First-principles data

1. orthorhombic LiSiNO (space group Pca21), neutral lithium-on-silicon antisite defect, 32-atom host supercell, chemical potentials taken from the elemental phases: SevenNet-0 (machine-learned potential) formation energy E_f 7.9 eV
2. monoclinic ordered In0.5Ga0.25Al0.25Sb0.5As0.5 (space group Cm): PBE energy relative to the composition-weighted average of In2GaAlSb4 and In2GaAlAs4 in their Cm forms 17.41 meV per atom
3. tetragonal ordered Al0.375Ga0.625N (space group I-4m2): HSE06@PBE theoretical band gap 3.9 eV
4. L12 PtNi3(111) (space group Pm-3m), film 4.2 angstroms in thickness: PBE E_surf 1.8 J/m2
5. rhombohedral AlBN2(11-20) (space group R3m), film 5.7 angstroms in thickness: PBEsol+D3(BJ) (remark: doubtful: it includes the strain energy of another functional's geometry) E_surf 1.4 J/m2
6. ZrVSi (space group P4/nmm): PBE ΔE_f -0.8 eV per atom
7. orthorhombic FeTeS (space group Pmn21): r2SCAN ΔE_f -0.2 eV per atom
8. ordered Hf0.5Zr0.5PI0.5Cl0.5, freestanding sheet: r2SCAN (remark: doubtful: it includes the strain energy of another functional's geometry) ΔE_f -1.2 eV per atom
9. SnSSe, freestanding sheet: HSEsol valence band maximum below the vacuum level 6.7 eV
10. rhombohedral ordered Rb0.5K0.5H (space group R-3m), barium on the potassium site, 1/7 substitution: r2SCAN+D3(BJ) (remark: doubtful: it includes the strain energy of another functional's geometry) substitutional energy 0.4 eV
11. orthorhombic In2GaAsSb2 (space group Pmn21), neutral antimony-on-arsenic antisite defect, 24-atom supercell: PBEsol theoretical occupied-unoccupied gap 0.000 eV
12. tetragonal CSi3 (space group P-4m2): PBEsol lattice parameter along the a axis 3.411 angstrom, c lattice constant 5.020 angstrom, calculated density 2.736 g/cm3, average nearest-neighbor distance ⟨d_NN⟩ 2.053 angstrom, average distance from C to its 4 nearest neighbors 1.978 angstrom
13. 3R-LaCuO2(11-20), film 3.8 angstroms in thickness: PBE electron affinity χ 1.7 eV
14. Y2O3, (100) film, about 11 Å thick: r2SCAN electron affinity χ 1.3 eV
15. trigonal AuCuSn2 (space group P3m1): PET-OMat-S (machine-learned potential) elastic stiffness coefficient c44 28.92 GPa, Poisson's ratio from the Hill-averaged bulk and shear moduli 0.350
16. gamma-TiCu: WC N(E_F) 0.620 states/eV per atom, mean Fermi velocity ⟨v_F⟩ 3.912 10⁵ m/s
17. VTaO4 (space group Pmn21): SevenNet-l3i5 (machine-learned potential) VRH shear modulus G 65.31 GPa, isotropic Young's modulus in the Voigt–Reuss–Hill (VRH) scheme 173.4 GPa, highest phonon frequency at q = 0 for the cell used in the calculation 817.2 cm⁻¹
18. monoclinic ordered Hf0.5Ti0.5O2 (space group C2/m): MACE-MPA-0 (machine-learned potential) volume 14 Å3/atom
19. rhombohedral WSiC2(11-20) (space group R3m), film 4.6 angstroms in thickness: rev-vdW-DF2 work function Φ 4.7 eV
20. tetragonal ordered MgSn0.5Si0.5N2(100) (space group I-4), film 11.8 angstroms in thickness: PBEsol E_surf 2.9 J/m2
21. rhombohedral Zr5C2N3 (space group R-3m): PET-OMAD-S (machine-learned potential) ΔE_f -1.6 eV per atom
22. tetragonal Y2AsPO8 (space group I-4m2): PBE electron effective mass 0.67 mₑ
23. orthorhombic KPbP (space group Imma): PBE (remark: doubtful: the cell and its end members may not have kept one structure) energy relative to the composition-weighted average of KPb2 and KP2 in their Fd-3m forms -38.90 meV per atom
24. GeBi2Te4, neutral Ge-on-Bi antisite (site 1 of 2) in a sheet, 28-atom cell: LDA (remark: doubtful) total spin moment per cell 0.000 μB, max. atomic spin moment m_s 0.000 μB